First-principles data

compound, symmetry, case, experimental value, method, result
tetragonal intermetallic TiRuPtAl, "P4mm, tetragonal", -, -, PBEsol, volume 14 Å³ per atom
W, -, -, "shear modulus = 153 GPa (bcc), Young's modulus = 406 GPa (wire), C11 = 523 GPa (cubic, single crystal, 298 K, adiabatic), C12 = 204.37 GPa (cubic, single crystal, 297 K), C44 = 152.7 GPa (single crystal, 293 K, ultrasonic)", r2SCAN, density of states within about 0.4 eV of the Fermi level 0.426 states/eV per atom; shear modulus (Hill average) 160.3 GPa; Young's modulus (Hill average) 412.3 GPa; elastic constant C11 552.5 GPa; elastic constant C12 205.0 GPa; elastic constant C44 151.9 GPa
orthorhombic magnesium zinc oxide Mg₂ZnO₃, "Cmc2₁, orthorhombic", "(100) facet, thickness t = 9.8 Å", -, TASK, computed smallest direct gap 4.441 eV
hexagonal intermetallic ScAl₂, "P6₃/mmc, hexagonal", "Ta_Sc center, on 1 of 12 sublattice sites", -, HSE06, substitution energy 0.9 eV